First-principles data

When a Ga atom (bonded to 3 N at 1.99 to 2.02 Å; 0.0 Å from the defect's centre; 0.6 Å into the GaN from the interface) at a Ga dangling bond (backed by three N) (charge 0; spin moment 1 μB; 0.6 Å into the GaN from the interface) in a stack of SiO2 on (1-100) GaN is calculated with PBEsol ΔSCF on HSE06 geometries (remark: atoms' shifts narrowly missed their lab check; one small model of the interface), the initial-state part of the Ga 2p shift (relative to the mean line inside the GaN without the defect) is -0.20 eV and the final-state (screening) part of the Ga 2p shift (relative to the mean line inside the GaN without the defect) is -0.03 eV.